harmonic transition-state theory on rev-vdW-DF2 predicts that the *Al(N(CH3)2)2 + *RhCl3 → *Al(N(CH3)2)2Cl + *RhCl2 step over the Al–Rh-terminated RhAl (110) facet (remark: this method missed its lab check on barriers; the path may rise further; only an estimate, as no saddle converged) has a log10 of the forward reaction rate per site in s⁻¹ at unit coverages and 200 °C of 10.5, a log10 of the forward reaction rate per site in s⁻¹ at unit coverages and 300 °C of 11.0, a log10 of the forward reaction rate per site in s⁻¹ at unit coverages and 400 °C of 11.3 and a lg(k$_{rev}$/s⁻¹) at 300 °C, site-normalised, unit coverages of 2.3.

harmonic transition-state theory on optB88-vdW//rev-vdW-DF2 gives the dissociation step *CCH$_2$CH$_2$CCCHCHC → *CCH$_2$CH$_2$C + *CCHCHC on O/Ir(111) with 5.8 O atoms per nm² already on the surface (surface cell area 1.03 nm²) (remark: the same calculation in rev-vdW-DF2 missed its lab check on clean surfaces' barriers; the layer rearranges into a higher form than its reference, and a lower one may exist; the barrier may be too high, as the path starts above the reactants' lowest state) a log10 of the rate constant of the forward reaction in s⁻¹ at 200 °C of -2.8, a log10 of the rate constant of the forward reaction in s⁻¹ at 300 °C of 0.1 and a log10 of the rate constant of the forward reaction in s⁻¹ at 400 °C of 2.1.